Computed values

We ran r2SCAN+rVV10//rev-vdW-DF2 on CO-precovered Mo(321) (9.0 CO per nm²) with adsorbed HCO (supercell area of 1.11 nm²) (remark: the same calculation in rev-vdW-DF2 missed its lab check on clean surfaces; the layer rearranges into a higher form than its reference, and a lower one may exist; the layer has a lower arrangement that the search missed; the search may have missed a lower arrangement of the layer) and found that its formation energy w.r.t. CH4(g) + H2O(g) + H2(g) is 0.86 eV and its adsorption energy relative to that on the clean surface (positive = destabilized) is 0.64 eV.

We ran HSE06 on Cu_Ga near the a-Al2O3/a-InGa3Zn2O8 interface (0.4 Å into the amorphous InGa3Zn2O8 from interface 1, at a site bonded to 4 O, Fermi level at the VBM of amorphous InGa3Zn2O8, against fcc Cu and α-Ga) (remark: one site in one model; not converged with the cell's size; a hybrid's energy for a metal is a doubtful reference; not checked against measurements) and found that its formation energy of the defect with charge q = -2 is 8.66 eV.

When HCO adsorbed on Ru(10-15) precovered with 1.2 dmpd per nm² (1.69 nm² cell, dmpd: 2,4-dimethylpentadienyl) is calculated with rev-vdW-DF2 (remark: this method missed its lab check on clean surfaces), the formation energy w.r.t. CH4(g) + H2O(g) + H2(g) is 0.61 eV.

We ran RPBE//rev-vdW-DF2 on Ir(CH3NC(CH3)NCH2)(CO)2 adsorbed on Ir(111) precovered with 23.6 B per nm² (supercell area of 1.61 nm²) (remark: the same calculation in rev-vdW-DF2 missed its lab check on clean surfaces; the surface itself rearranges; the search may have missed a lower arrangement of the layer) and found that its ΔE_f (vs. Ir(s), CH4(g), NH3(g), H2O(g), H2(g)) is 7.17 eV and its adsorption energy relative to that on the clean surface (positive = destabilized) is -1.84 eV.

When Si(CH3)2_ads on platinum (111) is calculated with RPBE//rev-vdW-DF2 (remark: the same calculation in rev-vdW-DF2 missed its lab check), the formation energy w.r.t. CH4(g) + SiH4(g) + H2(g) is -0.69 eV.

When cyclo[C(CH3)(NCH3)N(CH3)SiH2] on NiSi(010) with mixed Ni–Si termination (cell axes ordered b < a < c) is calculated with r2SCAN+rVV10//rev-vdW-DF2 (remark: the same calculation in rev-vdW-DF2 missed its lab check; a bond is so stretched that an adsorbate may be little more than its pieces; some starts fell apart, so it may be short-lived), the energy of formation from CH4(g), NH3(g), SiH4(g) and H2(g) is 2.96 eV.

When oxygen vacancy (V_O) in the vicinity of the Al2O3/In0.5Ga0.5As(110) interface (4.2 Å into the amorphous Al2O3 from interface 2, the lower (110) face of In0.5Ga0.5As against Al2O3, at a site bonded to 3 Al, Fermi level at the VBM of In0.5Ga0.5As, against O2 molecules) is calculated with r2SCAN (remark: one site in one model; not checked against measurements), the formation energy of the defect with charge q = +1 is 6.47 eV and the formation energy of the defect with charge q = 0 is 6.77 eV.

We ran rev-vdW-DF2 on SiH2CH3 adsorbed on Si-terminated PtSi(011) (axes b < a < c) with 5.1 F per nm² adsorbed beforehand (supercell area of 1.58 nm²) (remark: this method missed its lab check on clean surfaces) and found that its formation energy w.r.t. CH4(g) + SiH4(g) + H2(g) is -0.22 eV and its adsorption energy relative to that on the clean surface (positive = destabilized) is 0.56 eV.

When near-interface V_O, amorphous Al2O3 on 1L WSe2 (in a-Al2O3, 2.1 Å from interface 2, site bonded to 3 Al, E_F at the monolayer WSe2 VBM, referenced to molecular O2) is calculated with r2SCAN+rVV10 (remark: one site in one model; not converged with the cell's size; a lower structure may be missing; not checked against measurements), the formation energy of the defect with charge q = +2 is 7.51 eV.

When Rh(CH2CHCHCH)Cp adsorbed on Rh(100) is calculated with r2SCAN+rVV10//rev-vdW-DF2 (remark: the same calculation in rev-vdW-DF2 missed its lab check; an adsorbate's ring lies on the surface, and has nearly left its metal), the energy of formation from Rh(s), CH4(g) and H2(g) is 7.73 eV.

We ran r2SCAN on interstitial H near the HfO2/GaAs(001) interface, the GaAs being Ga-terminated (0.7 Å into the amorphous HfO2 from interface 2, the lower cation-terminated (001) face of GaAs against HfO2, bonded to 1 O at charge +1, bonded to 1 O at charge -1, Fermi level at the VBM of GaAs, against H2 molecules) (remark: one site in one model; not checked against measurements) and found that its formation energy of the defect with charge q = +1 is -1.11 eV.

When Zn on Si's site near the interface of amorphous SiO2 on amorphous InGaZnO4 (model 2) (0.9 Å into the amorphous SiO2 from interface 2, at a site bonded to 4 O, Fermi level at the VBM of amorphous InGaZnO4, against hcp Zn and Si) is calculated with HSE06 (remark: one site in one model; includes a wider rearrangement of the stack; a hybrid's energy for a metal is a doubtful reference; not checked against measurements), the formation energy of the defect with charge q = -1 is 8.59 eV.

We ran HSE06 on interstitial O near the interface of SiO2 with the polar 4H-SiC faces, (0001) and (000-1) (2.0 Å into the amorphous SiO2 from interface 2, the C face, (000-1), of 4H-SiC against SiO2, bonded to 1 O + 1 Si at charge 0, bonded to 2 Si at charge -2, Fermi level at the VBM of 4H-SiC, against O2 molecules) (remark: one site in one model; its rebonding leaves an atom further out short of a bond; its depth differs with its charge; not checked against measurements) and found that its formation energy of the defect with charge q = -1 is 2.59 eV.

When hfac adsorbed on Al-terminated θ-CuAl2(001) precovered with 8.2 F per nm² (1.83 nm² cell, hfac: hexafluoroacetylacetonate) is calculated with rev-vdW-DF2 (remark: this method missed its lab check on clean surfaces; the surface itself rearranges; the layer rearranges into a lower form than its reference; an adsorbed state may be short-lived; may include a further rebuilding of the surface), the energy of formation from H2O(g), CH4(g), HF(g) and H2(g) is 6.78 eV and the adsorption energy relative to that on the clean surface (positive = destabilized) is 0.54 eV.

When W on Hf's site near the interface of monoclinic HfO2(001) on amorphous SiO2 (1.1 Å into the monoclinic HfO2 from interface 2, at a site bonded to 7 O, Fermi level at the VBM of monoclinic HfO2, against bcc W and hcp Hf) is calculated with HSE06 (remark: one site in one model; includes a wider rearrangement of the stack; a hybrid's energy for a metal is a doubtful reference; not checked against measurements), the formation energy of the defect with charge q = -2 is 16.86 eV and the formation energy of the defect with charge q = -3 is 22.61 eV.

We ran HISS on Cl on O's site in amorphous In-Ga-Zn oxide (In:Ga:Zn = 10:1:1) (at an O site originally bonded to Ga at 1.86 Å, Ga at 1.87 Å, Zn at 1.97 Å, Fermi level at the conduction band minimum, against ½Cl2 and ½O2) (remark: a learned potential made the glass; not checked against measurements; one site in one model) and found that its formation energy at charge +1 is 0.72 eV.

When Ni(PF3) adsorbed on Al-terminated NiAl(100) is calculated with r2SCAN+rVV10//rev-vdW-DF2 (remark: the same calculation in rev-vdW-DF2 missed its lab check), the formation energy w.r.t. Ni(s) + HF(g) + PH3(g) + H2(g) is -3.58 eV.

We ran optB88-vdW//rev-vdW-DF2 on Al(CH3) adsorbed on the Al/Co-terminated (110) surface of CoAl precovered with Al at 14.3 nm⁻² (supercell area of 0.91 nm²) (remark: the same calculation in rev-vdW-DF2 missed its lab check on clean surfaces) and found that its energy of formation from Al(s), CH4(g) and H2(g) is -0.17 eV and its adsorption energy relative to that on the clean surface (positive = destabilized) is 0.84 eV.

When O(ads) on RuAl(100) (Al termination, CO precoverage 11.2 nm⁻²) (supercell area of 1.07 nm²) is calculated with r2SCAN+rVV10//rev-vdW-DF2 (remark: the same calculation in rev-vdW-DF2 missed its lab check on clean surfaces; the layer rearranges into a higher form than its reference, and a lower one may exist), the formation energy ΔE_f with respect to gaseous H2O and H2 is -0.11 eV and the adsorption energy relative to that on the clean surface (positive = destabilized) is 0.84 eV.

When Co(tmeda)Cl adsorbed on Co(0001) (tmeda: tetramethylethylenediamine) is calculated with rev-vdW-DF2 (remark: this method missed its lab check; a pose with a barely broken bond is lower; some starts fell apart, so it may be short-lived), the ΔE_f (vs. Co(s), CH4(g), NH3(g), HCl(g), H2(g)) is 3.48 eV.

When interstitial H in amorphous In-Sn oxide (In:Sn = 5:1) (mean over 6 sites with 1 In + 1 Sn around the site, Fermi level at the conduction band minimum, against ½H2) is calculated with HSE06 (remark: a learned potential made the glass; not checked against measurements), the ΔE_f for q = -1, considering only hydridic H for q = -1 is 1.65 eV.

We ran HISS on interstitial O in amorphous In-Zn oxide (In:Zn = 5:1) (at a site where it rests at charge 0 as a peroxide ion, with O bonded to In at 2.13 Å, In at 2.21 Å, and O bonded to In at 2.14 Å, In at 2.33 Å, In at 2.63 Å, Fermi level at the conduction band minimum, against ½O2) (remark: a learned potential made the glass; not checked against measurements, and a related check on crystals missed; one site in one model; includes a lasting rearrangement of the glass) and found that its formation energy at charge -2 is -0.78 eV.

When CH2NC adsorbed on Ni-terminated δ-Ni2Si(100) (axes b < a < c) precovered with 15.3 Si per nm² (supercell area of 1.05 nm²) is calculated with optB88-vdW//rev-vdW-DF2 (remark: the same calculation in rev-vdW-DF2 missed its lab check on clean surfaces), the formation energy w.r.t. CH4(g) + NH3(g) + H2(g) is 3.06 eV and the adsorption energy relative to that on the clean surface (positive = destabilized) is -0.14 eV.

We ran r2SCAN on an O vacancy near the interface of HfO2/SiO2 on Si(001) (model 2) (0.6 Å into the amorphous SiO2 from interface 3, the second interface of SiO2 with HfO2, at a site bonded to 1 Hf + 1 Si, Fermi level at the VBM of Si, against O2 molecules) (remark: one site in one model; a nearby site is lower; a lower state of another sort isn't counted; not checked against measurements) and found that its formation energy of the defect with charge q = +2 is 6.54 eV.